{"compound": "wurtzite gallium(III) nitride", "system": "Mg substitutional on Ga paired with an As substitutional on N, charge 0, spin 1/2, about C3v symmetry, nucleus: Mg with 4 N at 1.99 to 2.46 Å and 1 As at 2.52 Å, part of the defect, 2.52 Å from the atom with the most spin", "method": "HSE06 hybrid DFT", "remark": "the isotropic part lacks core polarization", "²⁵Mg HFC principal component A_ii (smallest in magnitude) [MHz]": 2.56, "magnesium-25 hyperfine interaction along the principal axis of second-strongest coupling [MHz]": 7.48, "largest-magnitude ²⁵Mg A-tensor eigenvalue [MHz]": 7.48}
{"compound": "Si (Fd-3m) doped with 0.781 at.% substitutional In (3.9×10²⁰ cm⁻³)", "system": "periodic dopants in charge state q = 0, undoped lattice parameters from r2SCAN", "method": "r2SCAN meta-GGA", "remark": "not checked against measurements", "calculated ΔE_g from dopant-induced strain only [eV]": 0.008}
{"compound": "nitrogen on the oxygen site with added hydrogen near the interface of a-Al2O3 on a-In3GaZn2O8", "system": "6.9 Å from interface 1 on the amorphous In3GaZn2O8 side", "method": "TASK", "remark": "one site in one model; the glass itself may hold the carrier; includes a wider rearrangement of the stack; an unsure charge correction; its depth differs with its charge; the same calculation in HSE06 missed its lab check", "+6/+5 CTL referenced to the VBM of amorphous In3GaZn2O8 [eV]": 0.59, "+5/0 CTL referenced to the VBM of amorphous In3GaZn2O8 [eV]": 0.58}
{"compound": "amorphous SiO2 slab bearing 1.4 free OH groups per square nanometer", "system": "one impact of a neutral 50 eV Ar atom, incident 75° off normal, on a line 1.09 Å from O 0.7 Å below the top and 0.87 Å from Si 1.7 Å below the top, slab at 0 K, depth measured down from the highest host atom, negative above it", "method": "r2SCAN molecular dynamics", "remark": "one trajectory, not a mean; a learned potential made the glass", "projectile nearest-neighbour distance after 25.9 fs [angstrom]": 3.07, "projectile nearest-neighbour distance after 30.1 fs [angstrom]": 2.83, "projectile nearest-neighbour distance after 55.2 fs [angstrom]": 3.30, "projectile nearest-neighbour distance after 80.3 fs [angstrom]": 2.68, "projectile nearest-neighbour distance after 102.3 fs [angstrom]": 1.50, "projectile nearest-neighbour distance after 139 fs [angstrom]": 3.63}
{"compound": "H2O2-induced oxidation in water of the In–As linkage in an InCl2(H2O)–AsH2 cluster representing InAs", "system": "+3 explicit H2O, 1 M etchant, 1-step oxidation, alternative to the lowest route found", "method": "ωB97M-V/C-PCM//B3LYP-D4", "remark": "this method missed its lab check; a closed shell was kept, though an open one is lower; probably too high, as this functional overestimates saddles with a long O-O bond; the metal has fewer neighbors than in many solids, so may react far more easily than its film; the metal may hold too few waters; ωB97M-V's barriers on metals are below measured ones", "ΔG‡(25 °C, largest rise from reactants or any earlier minimum) [kJ mol⁻¹]": 121.3}
{"compound": "BCl3 adsorbed on a β-Si3N4(10-10) surface terminated with 4.5 NH2 nm⁻² and 4.5 NH nm⁻²", "system": "0.76 intact molecules per nm²", "method": "r2SCAN+rVV10", "adsorbate charge state from Bader charge analysis (net charge, electron gain negative) [e]": -0.08, "adsorption-induced vacuum level shift [eV]": 0.88}
{"compound": "a free-standing (001) film of 6 cation layers cut from monoclinic (P21/c) Hf0.5Zr0.5O2", "system": "Hf and Zr in alternate planes, 2×1 cell, bare, doped with 1 Ti for Hf per 53 Å² cell, dopants in the middle layers", "method": "r2SCAN+rVV10", "remark": "not checked against measurements; the k-mesh can miss a band edge", "ionization energy of the face with the higher pre-doping vacuum level [eV]": 7.88, "ionisation energy at the face with the lower vacuum level before doping [eV]": 7.33, "EA on the side with the higher vacuum level before dopant incorporation [eV]": 4.64, "E_A at the face with the lower vacuum level prior to doping [eV]": 4.10, "calculated E_g (counting any surface states) [eV]": 3.23}
{"compound": "AlN(0001), with NH2 on three in four of the top Al atoms and NH3 on the rest, after adsorbing 6.0 HCl per nm²", "system": "reaction HCl(g) → HCl(surface, split or whole), 1.00 nm² cell", "method": "rev-vdW-DF2//r2SCAN+rVV10", "remark": "not checked against measurements; the polar slab has an unscreened field", "cumulative average reaction energy up to this coverage, starting from zero [eV]": -1.34, "mean energy change of the reaction on going from 4.0 nm⁻² to this coverage [eV]": -1.46}
{"compound": "In-Zn-O in the amorphous phase (In:Zn at. ratio 1:1)", "system": "O atom (neighbours Zn at 1.97 Å (which has 4 O), In at 2.09 Å (4 O), In at 2.16 Å (6 O), Zn at 2.23 Å (4 O); 2.84 Å from the defect) at an O vacancy (charge 0; the missing O was bonded to 3 In; nearest metals In at 2.0 Å, In at 2.3 Å, In at 2.6 Å, Zn at 3.2 Å and Zn at 3.3 Å)", "method": "r2SCAN meta-GGA", "remark": "not checked against measurements; a learned potential made the glass; it may ionize in a larger cell; with the core hole its sign may differ", "O 1s BE shift (initial state only) vs. mean O BE of the defect-free film [eV]": 0.37, "initial-state ΔBE(O 1s) vs. the same atom without the defect [eV]": 0.55}
{"compound": "PtSi", "space_group": "Pnma", "system": "MnP-type structure, axes b < a < c, in tension along [001], other stresses relaxed", "method": "r2SCAN meta-GGA", "remark": "this method missed its lab check; in r2SCAN the structure is unstable, or nearly so, even before it's strained; earlier instabilities weren't tested", "tensile σ_ideal (first true-stress peak) [GPa]": 16.3}
{"compound": "Cu (copper)", "space_group": "Fm-3m", "system": "Ge impurity on the (111) surface, unreconstructed vicinal (332) surface, close-packed B-type steps (triangular microfacet), terrace width 11.7 Å, one Ge per 7.6 Å of step length, relative to Ge substituting for a surface Cu atom at the terrace center", "method": "r2SCAN+rVV10 on rescaled PBEsol geometries", "remark": "not checked against measurements; sensitive to the k-mesh", "relative energy of the solute on a step-edge Cu lattice site [eV]": -0.19, "site energy for substitution of a top-layer Cu atom at the foot of the step [eV]": 0.51, "site energy as a step-attached adatom (extra Cu atom referenced to the bulk) [eV]": 0.20, "E_site (solute adatom on the terrace, μ_Cu = E_bulk per atom) [eV]": 0.99}
{"compound": "monoclinic hafnium dioxide", "space_group": "P21/c", "system": "Ta substitutional on Hf paired with a Ba substitutional on Hf, total magnetic moment 1 μB for q = +2 and 0 μB for q = +1", "method": "DD-r2SCAN + one-dimensional multiphonon theory with HSE06 coupling", "remark": "the host also self-traps holes; from an extrapolated curve; such values missed their lab check badly, and real capture can be far faster", "σ_p (direct multiphonon, 300 K, q = +1) [cm²]": 1.6e-16}
{"compound": "alpha-aluminium oxide", "space_group": "R-3c", "system": "Zn substitutional on Al paired with a Ge substitutional on Al, charge -1, spin 1/2, about C3 symmetry, nucleus: Al with 6 O at 1.83 to 2.00 Å, 3.46 Å from the atom with the most spin, mean of 3 alike", "method": "HSE06 hybrid DFT", "remark": "this charge is never the stable one; the isotropic part lacks core polarization", "isotropic hyperfine parameter a for ²⁷Al [MHz]": 7.11, "axial part b of the aluminum-27 hyperfine interaction (A∥ = A_iso + 2b) [MHz]": 0.61}
{"compound": "CuAu-I ordered InGaAs2", "space_group": "P-4m2", "system": "vacant Ga site paired with a Sn substitutional on In, -2 charge state, (001) monolayer superlattice of In and Ga planes approximating the largely random alloy", "method": "r2SCAN meta-GGA", "remark": "such values missed their lab check; one k-point can split like atoms by about 0.3 eV", "As 3d binding energy shift relative to defect-free bulk in the initial-state approximation (single atom 4.5 Å from the defect centre) [eV]": 0.02}
{"compound": "hafnon (hafnium orthosilicate)", "system": "Co substitutional on Hf, charge -1, spin 2, about C2v symmetry, nucleus: O with 1 Si at 1.63 Å, 1 Co at 2.07 Å and 1 Hf at 2.23 Å, 2.07 Å from the atom with the most spin, mean of 2 alike", "method": "r2SCAN on HSE06 geometries", "C_Q(¹⁷O) [MHz]": -3.79, "integrated spin magnetization in the atom's Voronoi volume [electrons]": 0.115}
{"compound": "bixbyite In2O3", "space_group": "Ia-3", "system": "Al on In's site next to Mo on In's site, charge +1, spin 1, on the In site with 6 O at a mean 2.18 Å and the In site with 6 O at a mean 2.19 Å, about C1 symmetry, nucleus: In with 6 O at 2.13 to 2.28 Å, 3.31 Å from the atom with the most spin", "method": "PBEsol on HSE06 geometries", "remark": "not a gapped ground state in this method; the isotropic part lacks core polarization", "¹¹⁵In isotropic hyperfine constant [MHz]": 127, "anisotropic ¹¹⁵In hyperfine interaction constant b (A∥ = a + 2b) [MHz]": 0.94}
{"compound": "RuSi", "space_group": "Pm-3m", "system": "In migration by the vacancy mechanism, on Ru's site, paired with a vacancy of Ru", "method": "RPBE on r2SCAN geometries", "remark": "not checked against measurements; may not be converged with the cell's size", "binding energy of the solute–vacancy pair (positive values mean binding) [eV]": 0.39}
{"compound": "reaction 6 AlH3(N(CH3)3)(g) + PtF6(g) → Pt(s) + 6 AlF(g) + 6 N(CH3)3(g) + 9 H2(g)", "method": "RPBE//rev-vdW-DF2", "remark": "this method missed its lab check, putting depositions too far uphill", "ΔE_el for the reaction [eV]": -9.47, "Gibbs free energy of reaction at 200 °C and 1 bar partial pressure of each gas [eV]": -18.97, "Gibbs free energy of reaction at 300 °C and 1 bar partial pressure of each gas [eV]": -20.81, "Gibbs free energy of reaction at 400 °C and 1 bar partial pressure of each gas [eV]": -22.65}
{"compound": "4H-silicon carbide", "system": "Mg substitutional on Si paired with a B substitutional on C, hk pair with h on the Si sublattice and k on the C sublattice, net magnetic moment 1 μB when the charge is 0 and 0 μB when it is -1", "method": "DD-r2SCAN", "remark": "one charge is never the lowest (negative U)", "(0/−) acceptor level above the valence band [eV]": 0.80, "(0/−) acceptor level below the conduction band [eV]": 2.70}
{"compound": "breakdown of SiCl(CH3)3 already adsorbed on tungsten (110) into SiCl(CH3)2* and CH3*", "method": "r2SCAN+rVV10//rev-vdW-DF2", "remark": "not checked against measurements", "reaction energy with each species adsorbed separately [eV]": -1.56}
{"compound": "gas-phase protolysis MoO2(acac)2 + HCl → MoO2(acac)Cl + Hacac", "system": "Hacac: acetylacetone (enol), acac: acetylacetonate", "method": "transition-state theory with Eckart tunneling on ωB97M-V//ωB97X-D3(BJ)", "remark": "this method missed its lab check on rates", "common logarithm of the limiting high-pressure reaction probability per collision at 100 °C": -9.3, "common logarithm of the limiting high-pressure reaction probability per collision at 200 °C": -8.2, "common logarithm of the limiting high-pressure reaction probability per collision at 300 °C": -7.5, "common logarithm of the limiting high-pressure reaction probability per collision at 400 °C": -6.9}
{"compound": "N_O in amorphous Ga-Zn oxide (Ga:Zn = 1:2)", "system": "averaged over sites, Fermi level at E_C, chemical potentials from ½N2 and ½O2", "method": "HISS", "remark": "a learned potential made the glass; not checked against measurements, and a related check on crystals missed", "defect formation energy, q = +1 [eV]": 6.60, "defect formation energy, q = -1 [eV]": 3.30}
{"compound": "CH3CHOH adsorbed on the (111) face of iridium already covered with 1.9 cyclopentadienyl ligands per square nanometer", "system": "surface cell area 1.61 nm²", "method": "r2SCAN+rVV10//rev-vdW-DF2", "remark": "the same calculation in rev-vdW-DF2 missed its lab check on clean surfaces; the layer has a lower arrangement that the search missed; the clean surface's cell may differ in width", "change in adsorption energy relative to the clean surface (positive = weaker binding) [eV]": 0.19}
{"compound": "Zn4SeS3", "space_group": "P-43m", "system": "interstitial P, an ordered alloy", "method": "DD-RSH-CAM", "remark": "a lower state may be missing; a charge may not be stable; the guest may have taken a host atom's site; a further charge may be stable; this method missed its lab check", "most positive stable charge state [e]": 5}